Formula	Symmetry	System	Method	Remark	Result
NbMoSe₄	-	neutral V_Mo defect in a sheet, 36-atom supercell	DFT (r2SCAN)	-	density of states within about 0.4 eV of the Fermi level 0.500 states/eV per atom
NbCuSe₂	P6₃mc, #186	(112̄0)-oriented surface, film 8.8 angstroms in thickness	hybrid DFT (HSE06)	-	ionization energy 4.68 eV
trigonal silver fulminate (AgNCO)	-	Sb_C defect, substitution level 1/6	DFT (LDA)	doubtful: the moment doesn't fit the electron count, so bands are partly filled on this k-mesh	calculated widest gap near the Fermi level 0.328 eV; calculated gap between filled and empty levels 0.000 eV
double perovskite Cs₂NaLaCl₆	-	-	hybrid DFT (HSE06)	-	calculated widest gap near the Fermi level 6.606 eV; calculated gap between filled and empty levels 6.606 eV
ScPdNiSi3	C2/m	Ag substituting for Pd, 1 in 8	hybrid DFT (HSE06)	doubtful: it includes the strain energy of another functional's geometry	substitution energy 1.90 eV
Ag2CdSiSeTe3	Cm	-	hybrid DFT (HSE06)	-	calculated smallest direct gap 1.093 eV
Ni4CuAg	P-1	-	DFT-PBEsol	-	lattice constant a 3.538 Å; lattice constant b 4.425 Å; lattice constant c 5.096 Å; density 9.714 g/cm³; mean distance to the nearest neighbour 2.463 Å; mean distance from Ni to its 12 nearest neighbours 2.536 Å
AgCNS	Pnnm, #58	Se_N defect, substitution level 1/8	vdW-DF-cx	-	net spin moment of the cell 1 μB; largest spin moment on one atom 0.483 μB
ZnMn₂Te₄	I4₁/amd, #141	Ga_Zn defect, substitution level 1/4	hybrid DFT (HSE06)	-	density of states within about 0.4 eV of the Fermi level 0.296 states/eV per atom; spin polarisation near the Fermi level 92.56 %; net spin moment of the cell 33 μB; largest spin moment on one atom 4.469 μB
Cu₂HgSiSe₂Te₂	Aem2, #39	-	DFT (LDA)	-	median energy of the optical transitions 2.583 eV
YPt3As	I4mm	(100) surface, 10.0 Å film	DFT (r2SCAN)	-	surface energy 1.46 J/m2
LuVO4	P2/c	(001) surface, 5.1 Å film	r2SCAN-L	doubtful: it includes the strain energy of another functional's geometry	surface energy 0.57 J/m2